Relaxed structures from a DFT study of randomly placed Al atoms on Y sites in YAl (Cmcm); 6.2 per 100 lattice sites, or 12% of the Y sites

They can include metastable forms, forms that only their symmetry keeps from distorting, and reference structures, such as a clean host or a free molecule. Many lattices were held, and may come from another functional. Learned potentials proposed many of the starting structures, and made any amorphous part.

A periodic cell (108 Al and 84 Y atoms), relaxed in PBEsol with the lattice free:
192
Lattice="-12.5465 5.8372 -0.0042 -3.5167 -11.4333 -13.3089 -3.515 -11.4534 13.3295" pbc="T T T"
Al -5.716 -10.732 -12.291
Y -12.258 -7.372 -11.881
Y -3.683 -9.749 -10.139
Al -8.551 -12.252 -9.956
Al -5.584 -12.274 -10.034
Al -14.364 -6.37 -10.012
Y -7.068 -9.492 -9.921
Al -10.181 -6.27 -9.938
Y -10.657 -9.893 -9.844
Y -5.332 -7.321 -7.88
Y -12.329 -7.225 -7.924
Y -10.86 -13.179 -7.758
Al -12.868 -10.676 -7.828
Al -15.747 -10.527 -7.789
Y -16.125 -7.325 -7.781
Al -7.33 -4.851 -7.771
Al -14.391 -4.787 -7.849
Al -10.094 -4.724 -7.776
Y -7.072 -13.351 -7.654
Al -8.676 -10.741 -7.719
Al -5.377 -10.616 -7.718
Y -14.136 -1.71 -7.75
Y -8.811 -7.623 -7.615
Y -12.286 -3.79 -5.831
Y -5.274 -15.509 -5.65
Y -10.792 -9.776 -5.74
Y -5.261 -3.902 -5.713
Al -12.901 -12.233 -5.638
Al -15.761 -12.097 -5.63
Al -3.526 -6.483 -5.628
Al -14.137 -6.323 -5.643
Al -10.531 -6.324 -5.554
Al -12.264 -0.674 -5.573
Y -9.011 -15.327 -5.513
Al -8.814 -12.18 -5.523
Al -5.352 -12.231 -5.463
Y -14.272 -9.375 -5.46
Al -7.042 -6.379 -5.47
Y -3.474 -9.681 -5.442
Y -7.083 -9.556 -5.443
Y -8.769 -3.738 -5.24
Y -3.858 -1.727 -3.57
Y -10.792 -13.22 -3.531
Y -17.796 -13.098 -3.527
Y -12.359 -7.541 -3.53
Y -14.213 -1.763 -3.542
Al -16.032 -10.552 -3.354
Al -12.506 -10.649 -3.354
Al -3.361 -4.908 -3.39
Al -13.78 -4.79 -3.351
Al -10.549 -16.438 -3.311
Al -7.16 -16.419 -3.332
Al -9.021 -10.594 -3.306
Al -5.389 -10.629 -3.259
Y -15.899 -7.21 -3.251
Al -6.814 -4.873 -3.254
Al -10.91 -4.762 -3.282
Al -8.628 0.714 -3.306
Al -12.748 0.896 -3.278
Y -14.327 -13.175 -3.178
Y -7.21 -13.205 -3.236
Y -5.146 -7.473 -3.24
Y -8.901 -7.262 -3.164
Al -7.039 -2.067 -3.129
Y -10.744 -1.605 -3.045
Y -12.489 -15.335 -1.313
Y -5.329 -15.258 -1.259
Al -1.787 -3.693 -1.326
Y -3.247 -9.688 -1.217
Y -7.021 -21.411 -1.079
Al -6.853 -17.985 -1.116
Al -14.386 -17.914 -1.11
Al -10.754 -17.915 -1.127
Al -12.295 -12.15 -1.13
Al -16.335 -12.066 -1.138
Al -5.337 -12.143 -1.112
Y -14.285 -9.609 -1.067
Y -10.727 -9.501 -1.098
Al -3.215 -6.409 -1.122
Al -13.82 -6.333 -1.134
Al -10.969 -6.337 -1.076
Al -6.878 -6.349 -1.069
Y -4.982 -3.785 -1.122
Al -12.548 -3.516 -1.114
Al -2.303 -0.917 -1.121
Al -8.6 -0.796 -1.064
Al -5.501 -0.783 -1.139
Al -12.964 -0.639 -1.074
Y -10.734 1.701 -1.13
Al -9.168 -12.218 -1.048
Y -7.177 -9.613 -0.978
Y -8.862 -3.922 -1.04
Y -7.168 1.915 -0.983
Y -8.849 -15.416 -0.93
Y -15.936 -15.213 -0.904
Y -10.838 -1.644 0.806
Y -14.344 -13.058 0.935
Y -15.947 -7.351 0.86
Y -12.731 4.075 0.911
Y -12.425 -19.065 1.036
Y -5.143 -7.599 1.006
Y -8.859 -7.237 1.032
Al -3.274 -4.847 1.045
Y -8.851 -18.738 1.122
Al -10.966 -16.338 1.12
Al -12.431 -10.616 1.125
Al -5.097 -10.622 1.096
Al -11.003 -4.772 1.09
Al -13.936 -4.749 1.053
Al -5.224 0.714 1.134
Al -8.867 0.773 1.137
Al -12.83 0.913 1.058
Al -17.667 -16.361 1.187
Al -6.73 -16.312 1.192
Al -13.87 -16.244 1.159
Y -17.808 -13.296 1.188
Y -7.044 -13.091 1.245
Al -9.147 -10.587 1.188
Al -16.413 -10.52 1.153
Al -6.598 -4.861 1.185
Al -3.643 -1.998 1.198
Y -10.855 -13.244 1.304
Y -12.503 -7.465 1.363
Y -7.002 -1.789 1.358
Y -14.382 -1.694 1.482
Y -14.487 -9.397 3.142
Y -8.791 -3.948 3.08
Y -10.798 1.98 3.06
Al -12.423 -15.081 3.237
Al -3.528 -9.53 3.227
Al -6.932 -17.896 3.327
Al -10.84 -17.836 3.344
Y -8.891 -15.391 3.295
Al -4.87 -12.161 3.335
Al -15.877 -12.14 3.346
Y -6.994 -9.812 3.347
Al -6.924 -6.489 3.301
Al -10.559 -6.341 3.333
Al -14.562 -6.209 3.308
Al -4.043 -6.124 3.287
Al -9.289 -0.83 3.302
Y -15.724 -15.308 3.449
Al -5.216 -15.068 3.436
Al -8.99 -12.188 3.361
Al -13.032 -12.142 3.372
Al -12.238 -0.697 3.355
Y -10.902 -9.637 3.488
Y -1.768 -4.017 3.518
Y -12.439 -3.819 3.595
Al -5.574 -3.686 3.736
Y -11.082 -13.229 5.323
Y -12.547 -7.187 5.345
Al -6.83 -16.32 5.437
Al -10.686 -1.946 5.445
Y -7.01 -13.095 5.478
Al -9.063 -10.721 5.536
Al -15.97 -10.592 5.517
Al -12.98 -10.592 5.542
Y -5.342 -7.681 5.526
Y -8.854 -7.589 5.528
Al -14.593 -4.727 5.544
Y -14.349 -1.545 5.453
Al -14.266 -13.316 5.641
Al -4.915 -10.693 5.589
Al -3.804 -4.968 5.598
Al -7.321 -4.936 5.608
Al -10.174 -4.771 5.628
Y -15.902 -7.512 5.766
Y -12.335 -3.724 7.461
Y -10.918 -9.49 7.555
Y -5.198 -15.347 7.713
Al -9.515 -12.323 7.731
Al -12.646 -12.14 7.746
Al -10.924 -6.409 7.742
Al -5.231 -12.286 7.833
Y -7.213 -9.851 7.755
Al -6.957 -6.619 7.785
Al -3.809 -6.561 7.782
Al -13.868 -6.442 7.904
Y -3.419 -9.796 8.058
Y -14.208 -9.509 8.124
Al -8.965 -3.897 8.145
Al -9.343 -10.741 9.9
Y -9.077 -7.478 9.906
Al -5.424 -10.814 10.031
Al -10.987 -4.962 9.967
Al -13.859 -4.877 10.035
Al -12.405 -7.789 10.114
Y -5.34 -7.624 10.129
Y -15.932 -7.35 10.186
Y -7.329 -9.637 11.981
Al -13.828 -6.554 12.282

A periodic cell (108 Al and 84 Y atoms), relaxed in PBEsol with the lattice free:
192
Lattice="12.6734 -5.7056 -0.015 0.0184 0.0031 -17.6196 5.4397 17.1619 -0.01" pbc="T T T"
Al 12.483 4.336 -17.008
Y 7.3 -1.827 -16.765
Y 14.407 9.553 -16.806
Al 14.456 6.476 -16.671
Y 2.001 4.014 -16.619
Al 5.441 3.965 -16.558
Al 10.174 6.374 -16.564
Al 3.858 6.61 -16.564
Y 7.492 9.513 -16.599
Y 5.47 15.485 -16.566
Al 12.604 0.512 -16.485
Al 8.873 0.688 -16.47
Al 7.294 6.401 -16.495
Y 3.777 9.814 -16.509
Al 8.991 12.206 -16.467
Al 16.005 12.212 -16.548
Al 5.771 12.272 -16.514
Al 13.14 12.308 -16.535
Al 1.885 0.872 -16.443
Al 6.087 1.028 -16.352
Y 3.846 -1.573 -16.26
Y 10.685 -1.859 -16.239
Y 8.656 3.671 -16.19
Al 11.078 10.02 -16.126
Y 14.474 1.859 -14.668
Y 12.502 7.525 -14.711
Al 11.128 4.721 -14.477
Al 14.174 4.919 -14.501
Y 11.107 13.226 -14.52
Y 3.892 1.889 -14.379
Y 16.252 7.405 -14.437
Al 16.05 10.638 -14.368
Al 13.121 10.803 -14.361
Y 12.51 -3.992 -14.3
Al 12.859 -0.903 -14.298
Al 1.8 -0.679 -14.34
Al 5.901 -0.604 -14.266
Al 3.812 5.01 -14.345
Al 5.715 10.709 -14.288
Al 9.009 10.667 -14.27
Al 8.652 -0.782 -14.197
Y 10.838 1.569 -14.206
Al 6.749 4.92 -14.24
Y 5.406 7.653 -14.219
Y 7.4 13.312 -14.174
Al 8.978 -3.629 -14.065
Y 8.993 7.373 -14.116
Al 7.139 2.11 -13.927
Al 1.917 3.677 -12.453
Y 11.053 9.586 -12.417
Y 9.228 15.455 -12.354
Y 9.05 3.955 -12.286
Al 14.24 6.5 -12.251
Al 13.07 0.673 -12.167
Al 1.922 0.784 -12.247
Al 11.169 6.356 -12.238
Y 3.58 9.751 -12.242
Y 10.855 -1.655 -12.122
Al 3.321 6.664 -12.12
Al 12.627 12.235 -12.118
Al 5.412 12.33 -12.137
Al 9.567 12.327 -12.124
Al 16.055 12.284 -12.129
Y 5.417 15.513 -12.123
Al 8.723 0.798 -12.029
Al 5.528 0.863 -12.047
Y 12.818 3.754 -12.042
Al 7.121 6.497 -11.992
Y 14.445 9.608 -11.994
Y 7.307 9.703 -11.886
Y 7.08 -1.874 -11.805
Y 5.209 4.108 -11.82
Y 11.014 1.558 -10.052
Y 3.456 2.05 -10.128
Y 9.228 7.421 -10.059
Y 12.746 -4.094 -10.008
Al 13.042 -0.961 -10.044
Al 14.369 1.978 -9.964
Al 10.93 4.824 -9.999
Al 14.557 5.04 -9.959
Al 3.106 5.182 -9.976
Al 9.521 10.723 -10.021
Al 5.259 10.844 -9.954
Y 7.487 13.189 -9.979
Al 2.161 -0.805 -9.937
Al 7.443 4.886 -9.927
Al 5.47 7.291 -9.862
Y 12.669 7.5 -9.93
Y 16.208 7.595 -9.907
Al 12.418 10.679 -9.947
Al 16.243 10.684 -9.871
Al 8.975 -0.804 -9.848
Al 4.981 -0.738 -9.824
Al 10.818 13.578 -9.847
Y 8.906 -3.945 -9.744
Y 7.072 1.719 -9.654
Y 7.329 9.75 -8.042
Y 12.803 3.781 -7.881
Y 5.238 4.213 -7.927
Al 7.338 6.547 -7.857
Y 11.076 -1.781 -7.836
Al 12.976 0.737 -7.783
Al 11.024 6.353 -7.758
Al 9.392 12.209 -7.811
Al 12.279 12.237 -7.764
Y 6.974 -1.678 -7.695
Al 2.082 0.746 -7.741
Al 9.135 0.715 -7.73
Al 4.97 0.812 -7.731
Y 9.123 3.877 -7.718
Al 14.352 6.5 -7.66
Al 3.251 6.68 -7.745
Y 10.866 9.464 -7.652
Y 3.645 9.711 -7.68
Y 14.343 9.768 -7.727
Al 16.388 12.199 -7.699
Al 5.463 12.296 -7.713
Al 9.051 15.071 -7.742
Y 5.651 15.448 -7.692
Y 1.86 3.851 -7.577
Y 11.004 1.753 -5.667
Al 7.177 4.943 -5.668
Y 9.059 7.508 -5.712
Y 8.949 -3.999 -5.617
Al 9.216 -0.878 -5.62
Y 7.133 1.536 -5.571
Al 5.743 10.664 -5.562
Al 9.013 10.685 -5.58
Y 7.43 13.324 -5.626
Y 12.872 -4.137 -5.47
Al 2.253 -0.783 -5.481
Al 4.988 -0.768 -5.508
Al 12.815 -0.782 -5.469
Y 3.614 2.098 -5.495
Al 11.03 4.875 -5.546
Al 3.54 5.124 -5.465
Y 5.478 7.547 -5.536
Al 16.248 10.547 -5.53
Al 12.508 10.7 -5.504
Y 10.782 13.368 -5.463
Al 14.218 4.949 -5.428
Y 16.302 7.409 -5.415
Y 12.581 7.525 -5.414
Y 14.419 1.883 -5.294
Y 8.973 3.747 -3.57
Y 10.951 -1.986 -3.463
Y 7.17 -1.665 -3.399
Al 9.383 0.687 -3.387
Y 5.474 4.012 -3.407
Y 10.794 9.557 -3.381
Al 16.313 12.104 -3.411
Al 5.143 0.811 -3.303
Al 7.52 6.444 -3.332
Al 10.453 6.466 -3.288
Y 3.692 9.808 -3.307
Al 9.139 12.137 -3.31
Al 5.767 12.233 -3.34
Al 12.443 12.216 -3.344
Al 9.094 15.082 -3.304
Y 5.715 15.457 -3.33
Al 2.216 0.816 -3.206
Al 12.438 0.765 -3.2
Al 3.671 6.628 -3.234
Al 14.303 6.557 -3.182
Y 7.434 9.586 -3.2
Y 14.329 9.67 -3.209
Y 1.866 4.03 -3.082
Y 12.454 4.007 -3.041
Y 7.309 1.611 -1.367
Y 9.03 -4.003 -1.342
Al 5.174 -0.763 -1.18
Al 9.335 -0.845 -1.16
Y 16.424 7.429 -1.16
Y 5.672 7.589 -1.193
Al 8.944 7.715 -1.185
Al 16.329 10.612 -1.203
Y 12.729 -4.092 -1.111
Al 2.273 -0.763 -1.078
Al 7.191 4.835 -1.092
Al 10.195 4.93 -1.088
Al 14.543 4.924 -1.117
Al 3.929 5.061 -1.071
Al 5.648 10.712 -1.095
Al 12.34 10.673 -1.067
Y 7.448 13.299 -1.138
Y 10.862 13.362 -1.053
Al 12.349 -0.894 -1.049
Y 14.394 1.754 -0.984
Al 9.439 10.66 -0.99
Y 12.187 7.487 -0.916
Y 10.812 1.853 -0.817
Y 3.868 1.962 -0.779

A periodic cell (108 Al and 84 Y atoms), relaxed in PBEsol with the lattice free:
192
Lattice="0.1045 11.4158 -13.2095 -0.1343 -11.5311 -13.3116 -14.375 -0.2026 -0.0191" pbc="T T T"
Al -12.261 0.392 -25.504
Al -9.231 0.563 -25.355
Al -5.064 0.577 -25.392
Al -1.92 0.659 -25.442
Y -14.306 1.529 -23.433
Y -7.123 1.701 -23.375
Al -1.5 -0.973 -23.264
Al -12.732 -1.033 -23.217
Al -8.734 -0.89 -23.239
Al -5.495 -0.882 -23.242
Y -10.827 1.467 -23.017
Y -3.573 1.563 -23.006
Y -8.978 3.597 -21.203
Y -1.782 3.776 -21.204
Y -7.136 -2.144 -21.121
Y -10.735 -2.007 -21.1
Y -3.542 -1.838 -21.09
Al -8.685 0.518 -21.004
Al -5.631 0.589 -20.961
Al -1.485 0.637 -21.001
Y -14.352 -2.222 -20.901
Al -12.867 0.515 -20.949
Y -12.606 3.777 -20.747
Y -5.508 3.903 -20.681
Y -8.973 -4.129 -19.015
Y -1.975 -3.98 -18.985
Y -10.745 1.531 -18.967
Y -3.576 1.685 -18.976
Al -10.528 -6.804 -18.887
Al -7.383 -6.675 -18.892
Al -3.516 -6.746 -18.844
Al -12.614 -1.072 -18.776
Al -8.849 -1.051 -18.839
Al -5.389 -1.014 -18.791
Al -0.561 -6.756 -18.749
Al -1.785 -0.848 -18.735
Al -10.46 4.775 -18.677
Al -3.379 4.838 -18.726
Al -0.374 4.828 -18.683
Y -12.769 -4.426 -18.581
Y -5.426 -4.185 -18.606
Y -7.21 1.565 -18.599
Al -7.669 4.833 -18.615
Y -0.062 1.712 -18.51
Al -9.149 3.191 -16.76
Al -1.944 -8.156 -16.746
Y -12.701 -7.73 -16.712
Y -5.437 -7.662 -16.658
Al -10.564 -5.265 -16.656
Y -10.756 -2.19 -16.725
Y -12.513 3.582 -16.743
Y -5.558 3.756 -16.719
Y -8.879 -7.812 -16.611
Al -3.403 -5.207 -16.6
Al -7.465 -5.135 -16.582
Al -0.562 -5.107 -16.583
Y -3.574 -2.057 -16.578
Al -9.217 0.409 -16.635
Al -12.286 0.476 -16.576
Al -5.11 0.613 -16.605
Al -2.15 0.734 -16.49
Al -14.14 6.252 -16.531
Al -11.35 6.395 -16.503
Al -4.066 6.511 -16.454
Y -7.118 -1.973 -16.418
Y -14.408 -1.941 -16.417
Al -7.003 6.395 -16.378
Y -1.945 4.106 -16.185
Al -5.449 -4.262 -14.763
Y -12.751 -4.424 -14.729
Al -7.987 4.478 -14.706
Y -10.684 -9.864 -14.649
Y -3.653 -9.774 -14.596
Y -7.225 1.482 -14.634
Y -9.386 7.547 -14.569
Y -14.405 -10.183 -14.545
Al -0.505 -6.785 -14.507
Al -3.435 -6.695 -14.464
Y -14.364 1.459 -14.506
Al -10.79 4.79 -14.467
Al -10.706 -6.752 -14.448
Al -7.312 -6.689 -14.374
Al -12.233 -1.075 -14.366
Al -5.123 -0.821 -14.355
Al -14.099 4.691 -14.363
Al -9.158 -0.974 -14.349
Y -10.617 1.716 -14.251
Y -1.794 7.343 -14.333
Al -12.687 7.523 -14.347
Al -4.918 7.988 -14.285
Y -9.078 -4.125 -14.21
Al -2.056 -0.787 -14.24
Al -4.153 5.001 -14.239
Y -7.271 -9.886 -14.141
Y -2.021 -3.99 -14.09
Y -3.703 1.837 -14.064
Al -8.846 10.484 -14.118
Al -6.72 6.257 -13.264
Y -12.693 -7.88 -12.49
Y -7.064 -2.138 -12.482
Y -14.104 9.434 -12.359
Y -5.375 -7.74 -12.314
Y -14.303 -2.095 -12.323
Al -11.315 6.375 -12.31
Al -14.249 -5.253 -12.242
Al -11.206 -5.158 -12.223
Al -6.956 -5.132 -12.208
Al -4.166 -4.907 -12.174
Al -12.589 0.486 -12.176
Y -12.475 3.532 -12.163
Y -1.87 4.173 -12.184
Al -14.083 6.271 -12.213
Y -9.058 -7.58 -12.08
Al -8.601 0.64 -12.101
Al -5.766 0.602 -12.107
Al -1.611 0.822 -12.053
Al -4.132 6.567 -12.083
Y -6.973 9.131 -12.073
Y -1.985 -7.484 -11.981
Y -5.801 3.625 -12.04
Y -3.384 9.528 -12.004
Y -10.694 -1.934 -11.947
Y -8.987 4.512 -11.899
Y -3.698 -1.698 -11.838
Y -10.494 9.285 -11.747
Al -6.738 5.89 -10.292
Y -1.964 -4.063 -10.178
Y -9.061 -4.14 -10.149
Al -14.223 -6.757 -10.014
Al -11.175 -6.762 -10.012
Y -10.549 1.593 -9.984
Al -3.88 4.906 -10.003
Y -1.778 7.304 -10.009
Al -7.058 -6.61 -9.943
Al -4.044 -6.548 -9.877
Al -12.708 -1.037 -9.902
Al -5.839 -0.873 -9.881
Al -1.523 -0.869 -9.884
Y -3.793 1.555 -9.897
Al -7.185 1.778 -9.89
Al -14.124 4.694 -9.93
Y -12.731 -4.132 -9.781
Al -8.684 -1.004 -9.849
Y -14.184 1.579 -9.827
Al -11.125 4.747 -9.846
Y -12.568 7.401 -9.832
Al -4.946 7.926 -9.808
Y -5.649 -3.932 -9.613
Al -9.202 7.131 -9.557
Y -8.724 4.061 -8.161
Al -10.925 -2.302 -8.12
Y -1.881 3.908 -7.977
Al -10.619 -5.188 -7.825
Y -3.787 -1.684 -7.769
Al -8.669 0.778 -7.758
Al -3.793 6.476 -7.779
Al -7.702 -5.144 -7.693
Al -3.504 -4.977 -7.713
Al -0.45 -4.979 -7.745
Al -7.254 -2.092 -7.655
Al -12.28 0.462 -7.695
Al -5.798 0.722 -7.664
Al -1.683 0.717 -7.714
Y -5.439 3.762 -7.725
Al -14.314 6.186 -7.686
Al -6.733 6.436 -7.721
Al -10.98 6.311 -7.609
Y -14.239 -2.013 -7.541
Y -12.543 3.657 -7.46
Y -12.701 -4.337 -5.829
Y -5.691 -4.09 -5.714
Al -11.911 -1.248 -5.612
Al -8.588 -0.789 -5.622
Y -3.734 1.618 -5.6
Al -7.083 2.093 -5.564
Al -5.683 -0.914 -5.517
Al -1.834 -0.85 -5.536
Y -14.191 1.351 -5.486
Y -10.451 1.606 -5.462
Y -9.321 -3.752 -5.377
Y -1.967 -3.93 -5.27
Y -14.092 -2.062 -3.368
Y -3.765 -1.806 -3.407
Al -10.205 -1.329 -3.414
Al -12.324 0.427 -3.38
Al -1.761 0.586 -3.394
Al -8.364 0.775 -3.382
Al -5.619 0.735 -3.333
Y -7.146 -1.997 -3.042
Al -11.98 -1.148 -1.176
Al -1.914 -0.891 -1.173
Al -5.271 -0.774 -1.014
